We ran HSE06+D3(BJ)//r2SCAN+rVV10 on a lone osmium adatom on monolayer MoTe2 (remark: the same calculation in r2SCAN+rVV10 missed its lab check on metal adatoms; the adatom is metastable, as it's lower once it enters or rearranges the surface) and found that its adsorption energy referenced to the isolated gas-phase atom (negative if bound) is -2.884 eV. When scandium-doped P6₃mc ZnO with 1.39% substitution on the zinc sublattice (5.9×10²⁰ dopant atoms/cm³) (neutral dopants arranged periodically, fixed undoped r2SCAN cell, without spin-orbit interaction) is calculated with TASK on r2SCAN geometries (remark: the same calculation in HSE06 missed its lab check), the Drude effective mass in the c direction of the dopant-free host with the same number of electrons in rigid bands is 0.386 mₑ and the m_opt,⊥c (undoped host, RBA, matched electron concentration) is 0.404 mₑ. We ran DD-PBE0 on HSE06 geometries on Li on Al's site next to Ti on Al's site in wurtzite AlN (P63mc) (charge -2, spin 1/2, about Cs symmetry, nucleus: Al with 4 N at 1.83 to 1.90 Å, 2.95 Å from the atom with the most spin, mean of 2 alike) (remark: the isotropic part lacks core polarization) and found that its isotropic hyperfine parameter a for ²⁷Al is 13.0 MHz and its ²⁷Al anisotropic hyperfine constant b (A∥ = a + 2b) is 0.58 MHz. When an O atom (bonded to 3 Ga; 3.85 Å from the defect) at interstitial H (charge -1; as a hydroxyl; nearest metals Ga at 2.3 Å, Ga at 2.7 Å, Ga at 2.7 Å, Ga at 2.7 Å and In at 2.8 Å) in amorphous In-Ga oxide (In:Ga = 1:5) is calculated with LAK on r2SCAN geometries (remark: such values missed their lab check; a learned potential made the glass; metals trap two of the electrons, and in HSE06 such forms are almost never as stable as charge +1; includes a lasting rearrangement of the glass), the electric quadrupole coupling constant C_Q of the O-17 nucleus is 4.16 MHz. When an extra Mg atom in amorphous W36Si14N50 (relaxed from the largest voids, mean over sites) is calculated with r2SCAN (remark: a learned potential made the glass), the Bader effective charge of Mg at its stable site, positive for electron loss is 1.73 e, the volume of the Bader basin of Mg at its resting site is 5.5 Å^3, the magnetic moment of Mg at its equilibrium site is 0 μ_B and the nearest-neighbor distance of Mg in the relaxed structure is 2.09 Å. We ran r2SCAN on CdTe:Li (F-43m, N_Li = 4.5×10²⁰ cm⁻³, 3.12% of Cd sites) (non-SOC calculation, ordered array of charge-neutral dopants, undoped r2SCAN+rVV10 cell parameters) (remark: the same calculation in HSE06 missed its lab check) and found that its calculated change in the gap between the host-like VBM and CBM on doping is 0.064 eV. We ran r2SCAN+rVV10 on the band of the Si-O stretch of OH bonded to Si (mixed with the bend of OH bonded to Si; motion of the slab's own bonds; 5 modes per cell) at the reacting site before the step O-H* + SiH2I2 → O-SiH2I* + HI on α-cristobalite SiO2(101) with a single-silanol density of 4.9 nm⁻² (in-plane cell area of 1.6 nm²) (remark: not checked against measurements) and found that its infrared band strength per cell for out-of-plane polarisation is 370 km/mol. We ran r2SCAN-D4//ωB97X-D3(BJ) on the gas-phase protolysis Cu(iPr-amd) + (CH3)2NNH2 → Cu(CH3N(CH3)NH) + HiPr-amd (HiPr-amd: N,N'-diisopropylacetamidine, iPr-amd: N,N'-diisopropylacetamidinate) (remark: the same calculation in ωB97M-V missed its lab check on activation energies; the saddle lies below the separated products) and found that its H(TS) − H(separated reactants) at 298 K on the singlet (S = 0) surface is -114.7 kJ mol⁻¹. When an O atom (neighbours Ga at 1.94 Å (which has 5 O), Ga at 2.09 Å (6 O), In at 2.22 Å (5 O), In at 2.24 Å (6 O)) in amorphous InGaO_x (In/Ga = 1/1) (defect-free, melt-quenched sample 5, broadened by 1 eV, energy scale aligned to the experimental peak of ZnO) is calculated with r2SCAN with a full core hole (remark: not checked against measurements; a learned potential made the glass), the oxygen K-edge photoabsorption cross section at peak 1 of 2 is 1.12 Mb and the O K-edge XAS peak cross-section (peak 2 of 2) is 0.35 Mb. When the Cr_Ge defect in ordered GeSe0.25S0.75 (P-1, No. 2) (ordered alloy, Wyckoff position 2i with 2 S and 1 Se neighbors at an average distance of 2.48 Å) is calculated with HSE06 (remark: a charge may not be stable; this method missed its lab check), the q_max (stable charge states) is 1 e and the minimum stable charge state is -2 e. When the gas-phase dissociative electron attachment e⁻ + Co(acac)(CO) → Co(CO)⁻ + acac (acac: acetylacetonato) is calculated with r2SCAN-D4//ωB97X-D3(BJ) (remark: not checked against measurements), the thermochemical onset at 0 K is 3.60 eV. We ran HISS on near-interface H interstitial in GeO2/Ge(110) (1.3 Å into the amorphous GeO2 from interface 2, bonded to 1 O at charge +1, bonded to 1 O at charge -1, Fermi level at the VBM of Ge, against H2 molecules) (remark: one site in one model; its rebonding leaves an atom further out short of a bond; the H stays a proton, with its electrons on the stack's own atoms; not checked against measurements) and found that its formation energy (q = 0) is 0.84 eV. When the Ag_Hf defect in ordered Hf0.5Zr0.5O2 (Pc, No. 7) (polar orthorhombic phase, Hf and Zr in alternate (001) planes, charge 0, spin 1/2, about C1 symmetry, nucleus: Zr with 7 O at 2.02 to 2.27 Å, 2.1 Å from the atom with the most spin) is calculated with PBEsol on HSE06 geometries (remark: not checked against measurements; the sign means little, as η is near 1), the CQ(⁹¹Zr) is -29.8 MHz. We ran rev-vdW-DF2//r2SCAN+rVV10 on the reaction OH* + CF3COOH → O2CCF3* + H2O (surface group's replacement) on hydroxylated monoclinic ZrO2(-111) surface with a bridging OH density of 4.5 nm⁻² (A = 1.33 nm² per surface cell) (remark: not checked against measurements; a barrierless path may exist; a higher saddle may lie on the way; a lower path may exist; the product isn't quite the equation's; the saddle covers only a later part of the step; the saddle covers only part of the step) and found that its barrier for the back reaction of the adsorbed products is 0.25 eV. When the bond-breaking step HCOOH* → CHOH* + O* on chlorine-precovered rhodium (211), 5.6 Cl nm⁻² (in-plane cell area 1.07 nm²) is calculated with rev-vdW-DF2 (remark: the barrier may be too high, as the path starts above the reactants' lowest state), the oxygen-carbon distance in the activated complex (bond being broken) is 2.02 Å, the magnitude of the TS imaginary frequency with the slab atoms held fixed is 273 cm-1, the q_Bader(ads) at the TS is -0.46 e and the ZPE(TS) − ZPE(reactant state) is -0.05 eV. We ran r2SCAN+rVV10 on rev-vdW-DF2 geometries on an ordered monolayer of the sulfonic acid C6H6O3S (R-SO3H → RSO3* + ½ H2, R = phenyl) on bare Mo(110) substrate (4.77 molecules/nm², 2 per cell) (remark: this kind of calculation missed its lab check; such changes were mostly too negative) and found that its WF shift vs. uncoated substrate is -3.02 eV. When perovskite-type BaZrO3 with 2 In on the Zr sublattice and 1 vacancy on the O sublattice per 8 formula units (lowest-energy configuration found, zero stress, space group Pmm2) is calculated with r2SCAN+rVV10 (remark: not checked against measurements; its symmetry isn't settled), the calculated energy gap is 2.57 eV. When Ce-alloyed polar Pca2₁ Hf0.5Zr0.5O2 with Ce on 12.5% of cation sites ((111) film, 0% biaxial strain, Hf14Zr14Ce4O64 SQS cell, homogeneous polarization switching via Pbcm with O crossing the cation planes) is calculated with r2SCAN+rVV10, the mean anion displacement relative to the cations is 0.748 Å and the effective anion charge averaged over the switching path is -2.04 e. When the reaction HF(g) → F(surface) + 1/2 H2(g) on F-covered cubic TaN(100) at a coverage of 2.6 F atoms/nm², starting from the clean surface (surface area of 0.77 nm² per cell) is calculated with RPBE//r2SCAN+rVV10 (remark: not checked against measurements; the starting surface has a lower form), the integral reaction energy at this coverage, averaged from zero coverage is -1.62 eV. When the Ge_Al–C_O complex in alpha-alumina (R-3c, No. 167) (charge +1, spin 1, about C1 symmetry, nucleus: O with 4 Al at 1.86 to 2.00 Å, 2.65 Å from the atom with the most spin) is calculated with r2SCAN on HSE06 geometries, the electric quadrupole interaction constant eQV_zz/h of O-17 is 1.95 MHz and the Voronoi spin population of the atom is 0.058 electrons. When the reaction Hf(cyclo[C(CH2)CHCHCHCH])* → Hf* + cyclo[C(CH2)CHCHCHCH]* on Si-terminated HfSi(210) (axes b < c < a) is calculated with RPBE//rev-vdW-DF2, the Ea from the adsorbed reactant is 3.02 eV. When an antiparallel bilayer of H-WTe2 on GaS sliding from AbbA BaB to AbbA CbC stacking (stacking sequence read from the bottom up, capital letters denote anions, lattice-matched by strain) is calculated with optB86b-vdW (remark: not checked against measurements; sensitive to the choice of valence shells), the interlayer binding energy (in AbbA BaB stacking) is 21.63 meV/Å², the sliding energy barrier from AbbA BaB stacking is 21.85 meV per unit cell, the sliding barrier per area (out of AbbA BaB stacking) is 1.992 meV/Å², the sliding barrier (out of AbbA CbC stacking) is 7.47 meV per unit cell and the peak interlayer shear stress (out of AbbA BaB stacking) is 417 MPa. We ran r2SCAN on an O atom (bonded to 1 In, 1 Ga and 1 Zn; to 2 In, 1 Ga and 1 Zn without the defect; 2.58 Å from the defect) at an O vacancy (charge +2; the missing O was bonded to 1 Ga and 3 Zn; nearest metals Zn at 2.1 Å, Zn at 2.3 Å, Ga at 2.9 Å, Zn at 2.9 Å and Zn at 3.4 Å) in a-In–Ga–Zn–O with cation ratio In:Ga:Zn = 1:1:2 (remark: not checked against measurements; a learned potential made the glass; without the cell's charged background, about 0.2 eV higher per unit of positive charge; with the core hole its sign may differ) and found that its initial-state O 1s core-level binding energy shift relative to the O average in the defect-free film is 0.22 eV and its initial-state O 1s core-level binding energy shift relative to the same atom in the defect-free structure is 0.11 eV. We ran HSE06 on near-interface O interstitial in SiO2/Si(001) (0.4 Å into Si, measured from interface 1, 2 Si bonds (q = +2), 2 Si bonds (q = -2)) (remark: one site in one model; one charge is only metastable; includes a wider rearrangement of the stack; its rebonding leaves an atom further out short of a bond; this method missed its lab check) and found that its ε(-1/-2) − E_VBM, Si is 1.29 eV, its Ec − E(-1/-2), Si is -0.16 eV, its Fermi level above the amorphous SiO2 VBM at which charge states -1 and -2 have equal formation energy is 4.89 eV and its thermodynamic transition level (-1/-2), energy below the conduction band minimum of amorphous SiO2 is 2.59 eV. When the recoil ejection of Hf from the surface of amorphous HfO2 after 0.8 per nm² O-to-2 Br replacements on the bare surface (kick along the outward normal to the Hf atom, which has 5 Hf-O and 1 Hf-Br bonds to the surface and lies 1.65 Å below the highest atom, 1.19 nm² cell at 0 K, one trajectory after a recoil of 19.2 eV, the departing fragment being the kicked atoms with any ligands that hung on them, less any that have broken away) is calculated with r2SCAN molecular dynamics (remark: a learned potential made the glass), the kinetic energy of the departing fragment along the surface normal at t = 109.49 fs is 2.58 eV, the kinetic energy of the departing fragment along the surface normal at t = 145.04 fs is 1.47 eV, the kinetic energy of the departing fragment along the surface normal at t = 184.38 fs is 1.90 eV, the kinetic energy of the departing fragment along the surface normal at t = 212.8 fs is 2.99 eV, the kinetic energy of the departing fragment along the surface normal at t = 244.82 fs is 1.88 eV and the kinetic energy of the departing fragment along the surface normal at t = 286.74 fs is 0.71 eV. When the recoil ejection of Br from the surface of p(2×2)-reconstructed Ge(100) slab (initially adsorbate-free, tilted dimers) with Br added at a surface density of 1.6 nm⁻² (primary knock-on atom Br in the topmost position, 1 Br–Ge bond to the slab, directed along the normal toward vacuum, 1.28 nm² cell, 0 K) is calculated with r2SCAN (remark: Bader's method divides the host's own bonds unreliably), the average QTAIM charge of the Ge atoms directly bonded to it before the impulse is 0.35 e. We ran rev-vdW-DF2 on the reaction Si2Cl6* → 2 SiCl3* on Si-terminated PtSi(011) (axes b < a < c) precovered with 5.7 Cl per nm² (in-plane cell area 1.58 nm²) (remark: this method missed its lab check on clean surfaces' barriers; the surface itself rearranges; the layer rearranges into a higher form than its reference, and a lower one may exist; a lower path, on which other bonds change too, may exist) and found that its Ea from the adsorbed reactant is 3.69 eV. We ran HSE06 on r2SCAN geometries on an O atom (bonded to 2 Ga and 2 Zn; 3.46 Å from the defect) at interstitial H (charge +1; as a hydroxyl; nearest metals Ga at 2.4 Å, Zn at 2.6 Å, Zn at 2.6 Å, Ga at 2.8 Å and Zn at 3.1 Å) in amorphous In-Ga-Zn oxide (In:Ga:Zn = 1:3:6) (remark: such values missed their lab check; a learned potential made the glass) and found that its electric quadrupole coupling constant C_Q of the O-17 nucleus is 3.44 MHz. When the gas-phase reaction of RhCl(CO) with Cl2 giving the oxidative-addition product RhCl3(CO) is calculated with ωB97X-D3(BJ), the r(Cl···Cl) in the product, broken bond is 4.47 Å, the product-state Cl–Cl bond order from Mayer analysis (bond broken in the reaction) is 0.11, the length of the newly formed Rh–Cl bond in the product is 2.25 Å, the MBO of the newly formed Rh–Cl bond in the product is 0.97 and the Rh Hirshfeld charge (product) is 0.51 e. We ran PBEsol in Quantum ESPRESSO on r2SCAN+rVV10 geometries on a shorted capacitor of polar (Pca21) Hf0.5Zr0.5O2 (001) between Co-ended CoSi2(001) electrodes (8 cation planes thick, ordered alloy, fluorite-type CoSi2 strained to fit the film, abrupt single-domain model, polarization counted from cubic fluorite) (remark: not checked against measurements; the electrode is strained by up to 5.1%) and found that its out-of-plane electric field in the film (negative when opposite to the polarization) is 8.5 MV/cm. We ran transition-state theory with Eckart tunneling on r2SCAN-D4//ωB97X-D3(BJ) on the gas-phase protolysis Ta(CH3)Cl2F2 + HF → TaCl2F3 + CH4 (remark: the same calculation in ωB97M-V missed its lab check on rates) and found that its log10(k∞/cm³ molecule⁻¹ s⁻¹) at 100 °C is -13.7, its log10(k∞/cm³ molecule⁻¹ s⁻¹) at 200 °C is -13.7, its log10(k∞/cm³ molecule⁻¹ s⁻¹) at 300 °C is -13.7 and its log10(k∞/cm³ molecule⁻¹ s⁻¹) at 400 °C is -13.6. We ran HSE06 on the Ag_Ti defect in antiferrodistortive strontium titanate (total spin moment of 0 μB in the +1 charge state and 1 μB in the 0 charge state) (remark: the same atoms are lower as another defect; one charge is never the lowest (negative U); depends on the cell's size; may include a distortion of the host itself) and found that its mass-weighted atomic displacement between the relaxed +1 and 0 charge states is 1.92 amu^½ Å and its largest shift in atomic position between the relaxed +1 and 0 charge states is 0.15 Å.